[rev-vdW-DF2//r2SCAN+rVV10] amorphous SiO2 with 4.1 OH per nm², reaction [C2F3O2]* + Hf(NMe2)4 → NMe2* + [C2F3O2]Hf(NMe2)3 (Hf(NMe2)4 = tetrakis(dimethylamido)hafnium) at a full inhibitor layer of CF3COOH (bound by CF3COOH + OH* → C2O2F3* + H2O; 3.4 per nm²), 1.45 nm² cell (remark: not checked against measurements; a higher saddle may lie on the way; from a constrained structure, not a true saddle; one patch of a glass that a learned potential made; the slab has a lower form): apparent activation energy relative to the separated reactants = -0.29 eV
[r2SCAN+rVV10] bare Ru(0001), reaction Hf(NO3)4 → Hf(NO3)4* (between the inhibitors) at a full inhibitor layer of acetylacetone (enol) (bound by Hacac → C5H7O2* + ½ H2; 2.5 per nm²), 1.57 nm² cell (remark: not checked against measurements; the inhibitors move aside, over an unknown barrier; the top may be a constrained point on the way into the layer): apparent activation energy relative to the separated reactants = -0.37 eV